Calculated properties

At the r2SCAN level, Hf$_4$VIr$_3$ intermetallic in I4/mmm shows a volume magnetization μ$_{0M}$ of 0.078 T and a P(E$_F$) of -46 %. At the r2SCAN level, Mn2AuGe2 in Pmma shows a N(E$_F$) of 0.37 per eV per atom. According to r2SCAN with spin–orbit coupling, Ti$_4$CoNi intermetallic in P4/mmm has a spin magnetization of 0.09 T. At the r2SCAN+rVV10 shifted to the HSE06 gap level, sodium lanthanum sulfide (NaLaS$_2$) in R-3m shows a refractive index in the long-wavelength limit of 2.22, an optical dielectric constant of 4.94, a 589 nm refractive index of 2.33, a long-wavelength Δn of 0.118, a birefringence Δn at 589 nm of 0.139 and a reciprocal dispersive power of 14. At the r2SCAN+U shifted to the HSE06 gap level, potassium iron oxide (K$_3$FeO$_3$) in C2/m shows a refractive index in the long-wavelength limit of 1.72, an optical dielectric constant of 2.97, a 589 nm refractive index of 1.76, a long-wavelength Δn of 0.097, a birefringence Δn at 589 nm of 0.115 and a reciprocal dispersive power of 23. At the r2SCAN level, AgZnGa intermetallic in I4mm shows a real part of the dielectric function at 633 nm of -18 and an imaginary part of the dielectric function at 633 nm of 22. At the HSE06 level, Ca2MgTaO6 in P21/c shows a maximum absolute local magnetic moment on O (atomic-sphere integration) of 0.24 Bohr magnetons. According to r2SCAN, Y$_2$Pd$_2$Cu$_3$ intermetallic in C2/m has a d$_{NN}$(Cu–Cu) of 2.51 Å, a minimum palladium–copper bond distance d$_{min}$ of 2.62 Å and a minimum yttrium–palladium bond distance d$_{min}$ of 2.85 Å.